First-principles data

| Formula | Space group | Method | Volume [Å³/atom] |
|---|---|---|---|
| WMoTe4 | P21/m | r2SCAN+D3(BJ) | 26 |
| MgCdS2 | P3m1 | PET-OMAD-S (machine-learned potential) | 24 |
| Ru2GeSi | Pmn21 | PBEsol | 14 |
| GaBP2 | Pmc21 | PET-MAD-S 1.6 (machine-learned potential) | 16 |